Calculations on Cu₄ZnFeGe₂S₈ (space group Amm2, no. 38) (temperature: 600 K) with r2SCAN yield a lattice thermal conductivity (a) of 4.0 W/(m K), a lattice thermal conductivity (b) of 4.0 W/(m K) and a lattice thermal conductivity (c) of 3.6 W/(m K).
Calculations on ordered Mg₀.₅Hg₀.₅S (space group P4̄m2, no. 115) (temperature: 300 K) with r2SCAN yield a lattice thermal conductivity of 2.4 W/(m K), an isotopically pure lattice thermal conductivity of 2.5 W/(m K), a lattice thermal conductivity in 100 nm grains of 2.0 W/(m K), a lattice thermal diffusivity of 1.6 mm²/s, an isochoric heat capacity of 1.55 MJ/(m³ K) and a heat capacity weighted anharmonic linewidth percent of frequency of 4.1.